## two-step (AB) thermal ALD of Mo on single-crystal Mo(110), A = MoCl$_{4}$, B = Zn(C$_{2}$H$_{5}$)$_{2}$, doses: 10 Pa for 2 s then 100 Pa for 10 s, with 5 s purges
a mean-field microkinetic model on RPBE//rev-vdW-DF2 (worse than guessing on published processes) results
remark: this model missed its lab check; self-limited growth, with solid Mo2C favoured
net Mo gain per ALD cycle at a substrate temperature of 100 °C: 7.7 atoms/nm²